Formula & System & Functional & Remark & Result \\
\hline
SiCl4 adsorbed on hydroxylated monoclinic ZrO2(-111), with 2.3 terminal OH, 2.3 bridging OH and 2.3 H2O per nm² & coverage 0.75 per nm², intact & r2SCAN+rVV10 & at best metastable, as a reacted form is lower in r2SCAN+rVV10; a bond of the surface opens & net charge of the adsorbed species by Bader partitioning 0.05 e; ΔE_vac on adsorption 0.92 eV \\
bare (100)-oriented germanium surface with asymmetric dimers in a primitive (2×2) pattern & O atom (in ClMoO2; bonded to Mo) of the adsorbed product of the step MoO2Cl2 → MoO2Cl* + Cl*, coverage 0.78 per nm² & HSE06 ΔSCF on r2SCAN+rVV10 geometries & not checked against measurements; the product may have lower forms; less sure, as electrons probably drifted into a level that the hole pulls down & O 1s binding energy shift relative to O bonded to Mo in gas-phase MoO₂Cl₂ -2.94 eV \\